Computed values

Se1 Te1 (P1, No. 1), (1 1 0) slab by r2SCAN+rVV10 -> surface energy 0.2 J/m²
Cd1 Mg1 P4 Si2 (I-42m, No. 121) by r²SCAN -> calculated band gap 1.0 eV
Ba1 In1 Zn1 (Pnma, No. 62) by r²SCAN -> bulk modulus 30 GPa
monazite-type calcium selenate by r²SCAN -> shear modulus 34 GPa, Young's modulus 87 GPa
Ga3 Nb1 (Pm-3m, No. 221) by r²SCAN -> energy of formation -0.1 eV per atom
Li2 O9 Zr4 (P-3c1, No. 165) by HSE -> energy of formation -3.2 eV per atom
O2 Sc5 (C2/m, No. 12) by r²SCAN -> volume 17 Å³ per atom
B1 Hf5 N4 (I4/m, No. 87), As at infinite dilution by r²SCAN -> heat of solution of As on N's site 1.16 eV, heat of solution of As on N's site at saturation 3.19 eV, change of volume by one atom of As on N's site 15.5 Å³
Ag3 Ca4 Zn1 (Pmm2, No. 25) by r²SCAN -> shear modulus 17 GPa, Young's modulus 43 GPa
ordered Mg0.5Hg0.5Se (Pmn21, No. 31), neutral selenium vacancy (V_{Se}), Se-rich by r2SCAN+rVV10 -> defect formation energy 1.9 eV
N26 Sn1 Y27 (Fm-3m, No. 225) by r2SCANh (remark: the magnetic order is undecided) -> largest atomic moment 0.31 μB, magnetisation 0.02 T
Ag1 Fe1 Mo2 O8 (C2/m, No. 12) by r2SCAN+rVV10 -> net moment 0.0 μB per atom